We ran GGA-PBE on Ti2CSi (Pmmn) (same cell size and shape as Zr2CSi) and found that its electronic density of states near the Fermi level (within about 0.2 eV) is 0.519 states/eV per atom. When HfSi3C2Ge2 (P3m1) is calculated with r²SCAN, the electronic density of states near the Fermi level (within about 0.2 eV) is 0.254 states/eV per atom. We ran optB88-vdW on Si2CGe (P-4m2) and found that its electronic density of states near the Fermi level (within about 0.2 eV) is 0.136 states/eV per atom. We ran GGA-PBEsol on intermetallic AgCuAl (Imm2) (at a pressure of 1.5 GPa) and found that its electronic density of states near the Fermi level (within about 0.2 eV) is 0.221 states/eV per atom and its Fermi velocity averaged over the Fermi surface is 11.04 10⁵ m/s.